When trivalent Si center back-bonded to two Si atoms and one O atom near the Si(001)/Al2O3 interface (0.6 Å into the Si from interface 1, the upper (001) face of Si against Al2O3, total charge 0, reaction: among the atoms of Si-H + HCl, a step that breaks Si-H and O-H and forms Si-Cl, Al-O and H-H) is calculated with RPBE (remark: one path at one site in one model; the products have a lower arrangement; not checked against measurements), the final-state energy relative to the isolated neutral passivated site and gas-phase HCl is 1.29 eV.